DFT results

Li2SrTiO4 (space group I-42m) by r2SCAN meta-GGA => hydrostatic piezoelectric strain constant 0.0 pC/N, largest shear piezoelectric strain constant 25.5 pC/N, max. thickness-shear k² 12.9 %
cubic RhIrAl2 (space group Fm-3m) by r2SCAN meta-GGA => total magnetic moment per atom 0.00 μB per atom
orthorhombic LuHg3 (space group Cmcm) by DFT (PBEsol) => superconducting coherence length in the clean limit 1086 nm, twice the first moment of the Eliashberg function α²F(ω) 33 meV², London magnetic penetration depth of the defect-free crystal 42 nm, electron-phonon-coupling-weighted log-average phonon energy 6.5 meV
tetragonal Rh2ZrGa (space group I4/mmm) by linear response in PBEsol => λe-ph 0.24
tetragonal LuZnGa3 (space group I-4m2) by r2SCAN meta-GGA => total magnetic moment per atom 0.00 μB per atom
rhombohedral PZT 50/50 (space group R3) by a calculation of effective masses (r2SCAN on HSE06's structure, without spin-orbit coupling) => average effective mass of holes with the r²SCAN functional 0.79 mₑ, electron effective mass for density of states calculations 5.40 mₑ, electron effective mass in the lightest direction 1.24 mₑ, maximum directional electron effective mass 1.79 mₑ, CB to CB+1 separation ΔE at the CBM k-point 0.40 eV, DOS effective mass md* for holes 0.76 mₑ
Hf2Nb4Pt (space group I4/mmm) by r2SCAN meta-GGA => total magnetic moment per atom 0.00 μB per atom
cubic RhSbS (space group P2_13), temperature: 300 by Boltzmann equation in PET-MAD, on a structure that the potential relaxed and DFT didn't => mean lattice thermal conductivity κL at 300 K (BTE, machine learning potential) 16.87 W m-1 K-1, lattice contribution to the thermal conductivity at 300 K, maximum over all directions (Boltzmann transport, machine-learnt potential) 16.87 W m-1 K-1, LTC in the most thermally resistive direction at 300 K from the phonon Boltzmann equation with MLIP force constants 16.87 W m-1 K-1, lattice thermal conductivity anisotropy ratio κ_max/κ_min at 300 K (BTE, machine-learned potential) 1.00, directionally averaged lattice thermal conductivity κL of the isotopically pure crystal at 300 K from the phonon BTE with an ML potential 17.01 W m-1 K-1, phonon ⟨Γ/ω⟩ at 300 K (MLIP, BTE) 0.4 %
cubic NiAl2 (space group Fm-3m) by r2SCAN meta-GGA => E_f -0.45 eV per atom
orthorhombic hafnium titanate (space group Pca2_1), temperature: 300, mass of: Ti, mass: 207.0 by Boltzmann equation in r2SCAN, with Ti's mass set to 207 => relative coherence contribution to the lattice thermal conductivity at 300 K (BTE, r2SCAN, one element's mass changed) 19 %, 4-phonon to total scattering rate ratio τ_4ph⁻¹/τ_tot⁻¹ for heat-carrying modes with one element's mass rescaled (phonon BTE, r2SCAN, 300 K) 9 %, phonon mean free path at 50% cumulative lattice thermal conductivity at 300 K (BTE, r2SCAN, one element's mass changed) 6.2 nm
tetragonal La2ThPb (space group P4/mmm) by DFT (PBEsol) => E_f -0.31 eV per atom
K3Cu3P2 (space group R-3m) by r2SCAN+rVV10 => static dielectric constant κ 10.7
Pd5Cu4In (space group Cmmm) by r2SCAN meta-GGA => E_f -0.25 eV per atom
alpha-bismuth tetratitanate by HSE06 hybrid DFT => computed smallest valence-to-conduction band separation at the same k-point 3.97 eV, computed band-gap energy (incl. SOC) 3.65 eV, ρ 6.26 g/cc, energy above the lowest-energy combination of other phases -3 meV atom⁻¹; vs measured: optical gap 3.24 eV (monoclinic, powder, UV-Vis diffuse reflectance), density 6.1 g/cm³ (single crystal, pycnometric)
orthorhombic Ti2AlSi3 (space group Amm2) by DFT (PBEsol) => ρ(300 K) 20.9 micro-ohm cm
cubic Sr3PbSe4 (space group Pm-3m) by r2SCAN+rVV10 => volume per atom 30.0 Å³/atom
monoclinic GaAl2AsS3 (space group Cm) by r2SCAN+rVV10 => volume per atom 22.1 Å³/atom
ZnInPS (space group R3m) by r2SCAN meta-GGA => average electron effective mass 0.16 mₑ
tetragonal MgPd4PtSe (space group P4/mmm) by DFT (PBEsol) => ρ 10.99 g/cc, electronic DOS g(EF) 0.33 per eV per atom
orthorhombic LaPdIn2 (space group Cmcm) by PBEsol with the coupling to phonons => Sommerfeld coefficient 17.17 mJ/(mol K²)
orthorhombic ScIrGe (space group Pnma) by r2SCAN+rVV10 => ρ 10.39 g/cc, energy above the lowest-energy combination of other phases -72 meV atom⁻¹, cohesive energy (E_coh) 6.33 eV per atom, electronic DOS g(EF) 0.24 per eV per atom
hexagonal Li3Pt3BeB (space group P-6) by r2SCAN meta-GGA => line resistivity at 8 nm linewidth and 300 K (square cross-section, r2SCAN) 40.7 micro-ohm cm
tetragonal thorium nitride iodide (space group P4/nmm) by r2SCAN+rVV10 => average electron effective mass 0.80 mₑ
vacancy-ordered double perovskite cesium hexabromopalladate (space group Fm-3m), gap: HSE06, wavelength: 589, thickness: 500 by r2SCAN meta-GGA => computed Kane parameter Ep for the transition across the lowest direct bandgap 0.00 eV
cubic rubidium metaborate (space group Fd-3m) by DFT-LDA => computed smallest valence-to-conduction band separation at the same k-point 6.51 eV
monoclinic Cd5Se4I2 (space group Pm) by optB86b-vdW => total magnetic moment per atom 0.00 μB per atom
tetragonal TlAg(CN)2 (space group P4/mmm) by r2SCAN meta-GGA => optical dielectric constant 3.55, lowest optical phonon frequency ω_opt(Γ) 26 1/cm, highest phonon frequency at Γ with the non-analytical term correction 2186 1/cm
triclinic UNbVO8 (space group P-1) by r2SCAN+rVV10 => volume per atom 13.3 Å³/atom
CdIn2Te3Se (space group P1) by HSE06 hybrid DFT => computed E_gap 1.64 eV
orthorhombic CdBe2Br6 (space group Pmm2) by rev-vdW-DF2 => total magnetic moment per atom 0.00 μB per atom
monoclinic cesium lead trifluoride (space group Cm) by DFT (PBEsol) => maximum longitudinal piezoelectric stress coefficient 1.12 C m⁻²
hexagonal CaZnIn (space group P6_3/mmc) by r2SCAN, from the optical spectrum => intraband plasma energy ħω_p 5.55 eV